{"formula": "α-cristobalite SiO₂(101) with a single-silanol density of 4.9 nm⁻²", "case": "reaction O-H* + BCl3 + pyridine → O-BCl2* + pyridine·HCl (first ligand exchange), 1.63 nm² surface cell", "xc": "RPBE//r2SCAN+rVV10", "remark": "r2SCAN+rVV10 missed its lab check on barriers; a higher saddle may lie on the way; the saddle covers only a later part of the step", "activation energy measured from the first image of the path [eV]": 0.12, "energy of the transition state with respect to the infinitely separated reactants [eV]": -0.92, "largest energy rise from any state to any later state along the reaction coordinate, including product desorption [eV]": 0.38}